Simulation summary

[r²SCAN+rVV10] tetragonal (P42/nmc) HfO2 doped with 6.25 at.% Si (cation basis), clamped to the polar phase's (001) plane at -3% biaxial strain, in its own lowest orientation, one quasi-random Hf30Si2O64 cell (remark: the tetragonal cell is distorted, and is tetragonal only on average): Bader charge of Si (average) = 3.32 e, Bader charge of Hf (average) = 2.73 e, Bader charge of O (average) = -1.38 e
[r²SCAN] diamond-cubic germanium in Fd-3m, Y_Ge defect, charge +1, Y relaxed off the site (remark: rough, as an atom is too loosely held to be harmonic; sensitive to a small gap between the defect's levels): Y–Ge bond-stretching force constant (closest Ge atom among the neighbours of Y and of its original site) = 7.2 eV/Å², k_stretch(Y–Ge) for the 2nd nearest Ge neighbouring Y or its starting site = 5.4 eV/Å², Y–Ge stretching force constant for the 3rd to 4th nearest Ge among the neighbors of Y and of its initial site = 5.1 eV/Å²
[LAK + Landauer transport] W at the [1-10]-tilt Σ3 (112) coherent twin boundary in body-centered cubic Mo, substituting for Mo, 1.37 solute atoms per nm² (remark: the same calculation in r2SCAN missed its lab check on pure metals' clean boundaries; the solute hardly binds there; the solute's site lies off the boundary plane; may not be converged): solute-induced increase in specific grain boundary resistance = 0.009 fΩ m², RA product = 0.686 fΩ m², R̄ = 44.1 %, G/A (Landauer) = 0.6437 ×10¹⁵ S/m²
[HSE06 on r²SCAN geometries] glassy In2O3, O atom (bonded to 4 In; 3.67 Å from the defect) at interstitial H (charge -1; as a hydroxyl; nearest metals In at 2.7 Å, In at 2.9 Å, In at 2.9 Å, In at 3.0 Å and In at 3.2 Å) (remark: such values missed their lab check; a learned potential made the glass; the structure isn't a minimum in HSE06; it may ionize in a larger cell; metals trap two of the electrons, and in HSE06 such forms are almost never as stable as charge +1; includes a lasting rearrangement of the glass): C_Q(¹⁷O) = -1.78 MHz
[HSE06 on r²SCAN geometries] glassy InGaZnO4, Ga atom (bonded to 4 O; 3.54 Å from the defect) at interstitial H (charge -1; as a hydroxyl; nearest metals Ga at 2.4 Å, Zn at 2.6 Å, In at 2.8 Å, Ga at 3.1 Å and Zn at 3.3 Å) (remark: such values missed their lab check; a learned potential made the glass; metals trap two of the electrons, and in HSE06 such forms are almost never as stable as charge +1; includes a lasting rearrangement of the glass): ⁷¹Ga quadrupolar coupling constant C_Q = 26.2 MHz
[r²SCAN] a-In–Ga–Zn–O with cation ratio In:Ga:Zn = 4:1:1, O atom (bonded to 3 In and 1 Ga; 3.52 Å from the defect) at interstitial H (charge -1; as H on metal; nearest metals In at 1.9 Å, In at 2.2 Å, In at 2.5 Å, In at 2.6 Å and Zn at 3.2 Å) (remark: such values missed their lab check; a learned potential made the glass; usually not the lowest form at this charge; includes a lasting rearrangement of the glass): C_Q(¹⁷O) = 2.22 MHz, EFG asymmetry parameter η = 0.53
[B3LYP-D4/C-PCM with no outer waters] [Fe(OH)3(H2O)3]⁰(aq), distorted octahedral, sextet: Fe–O distance to the hydroxido ligand = 1.911 Å, Fe–OH₂ distance = 2.269 Å
[r²SCAN+rVV10] short-circuited V(001)/PbTiO3(001)/V(001) capacitor with a tetragonal P4mm film, 16 cation planes thick, ending in TiO2 below and PbO above, bcc V strained to fit the film, abrupt single-domain model, polarized toward the top interface (remark: not checked against measurements; the electrode is strained by up to 7.9%): out-of-plane strain at the film centre with respect to bulk constrained to the same in-plane lattice = 1.0 %